{"compound": "HfPd₂Ag(110)", "space_group": "P4/mmm, tetragonal", "system": "12.0 Å film", "method": "PBEsol", "density of states within about 0.2 eV of the Fermi level [states/eV per atom]": 0.396}
{"compound": "TaNi₄Ga(100)", "space_group": "C2/m, monoclinic", "system": "4.2 Å film", "method": "MACE-MPA-0 (machine-learned potential)", "surface energy [J/m²]": 1.74}
{"compound": "Sr₂TiO₃F₂", "space_group": "P4/nmm, tetragonal", "method": "r2SCAN", "volume [Å³ per atom]": 14.0}
{"compound": "Mg₃NbCo₈", "space_group": "P3m1, trigonal", "system": "neutral Mg vacancy (next to 12 Co, 1 Mg and 3 Nb), 36-atom cell", "method": "r2SCAN", "remark": "doubtful", "net spin moment of the cell [μB]": 36.25}
{"compound": "BaMgAsH", "space_group": "P3m1", "system": "(11-20) surface, 9.0 Å film", "method": "r2SCAN", "ionization potential [eV]": 4.24}
{"compound": "antiperovskite Ni₃ZnC", "system": "substitutional B on the C site, 1 in 8", "method": "r2SCAN", "density of states within about 0.4 eV of the Fermi level [states/eV per atom]": 0.662}
{"compound": "InGa7AsP7", "space_group": "Pm", "system": "middle pair", "method": "GFN1-xTB (tight binding)", "remark": "doubtful: the cells may differ in a second way, such as a distortion that only some of them made, so their differences needn't come from the stated change", "interaction energy of the pair (negative for attraction) [eV]": 0.030}
{"compound": "Ti₃TaC", "space_group": "C2/m, monoclinic", "system": "substitutional N on the C site, 1 in 6", "method": "HSE06", "density of states within about 0.4 eV of the Fermi level [states/eV per atom]": 0.619}
{"compound": "YPdNiIn", "space_group": "F-43m", "method": "HSE06", "density of states within about 0.2 eV of the Fermi level [states/eV per atom]": 0.458, "mean Fermi velocity [10⁵ m/s]": 7.145}
{"compound": "Zr₃SiS₈", "space_group": "P3̄m1, trigonal", "method": "rVV10", "bulk modulus [GPa]": 40}
{"compound": "Sc₆N₅", "space_group": "C2/m, monoclinic", "system": "neutral N vacancy (site 3 of 3), 33-atom cell, Sc-rich", "method": "vdW-DF3-opt2", "remark": "doubtful: it includes the strain energy of another functional's geometry", "formation energy [eV]": 0.15}
{"compound": "WRu₂Al(110)", "space_group": "P4/mmm, tetragonal", "system": "4.2 Å film", "method": "vdW-DF2", "density of states within about 0.2 eV of the Fermi level [states/eV per atom]": 0.662}
{"compound": "KRhSe₂(101̄0)", "space_group": "P3̄m1, trigonal", "system": "9.9 Å film", "method": "LDA", "theoretical band gap [eV]": 0.20}
{"compound": "HfTi₂O₆", "space_group": "Cm, monoclinic", "system": "neutral Ti vacancy (site 1 of 2), 36-atom cell", "method": "r2SCAN", "mean outward shift of the defect site's first shell of neighbours [Å]": 0.227, "largest shift of a host atom [Å]": 0.556}
{"compound": "CeNi2Al3", "space_group": "P6/mmm", "system": "neutral Ce vacancy, 36-atom cell", "method": "r2SCAN", "density of states within about 0.4 eV of the Fermi level [states/eV per atom]": 1.261}
{"compound": "ordered GeS₀.₅Te₀.₅(100)", "space_group": "P2₁/m, monoclinic", "system": "11.5 Å film", "method": "HSEsol+SOC", "electron affinity [eV]": 3.48}